{"compound": "monoclinic O2Zr", "space_group": "P21/c", "system": "F substitutional on O neighboring an O vacancy defect (F_O–Vac_O), charge 0, spin 1/2, on the O site with 4 Zr at a mean 2.21 Å and the O site with 3 Zr at a mean 2.09 Å, about C1 symmetry, nucleus: Zr with 6 O at 2.06 to 2.26 Å, 3.34 Å from the atom with the most spin", "method": "r²SCAN on HSE06 geometries", "remark": "hardly checked against measurements for such a metal; the orbital term is left out, and may be large; the isotropic part lacks core polarization; in a test radical the isotropic part was over 25% off the all-electron value", "Zr-91 spin-dipolar hyperfine constant A_dip (A∥ = A_iso + 2A_dip) [MHz]": -4.36}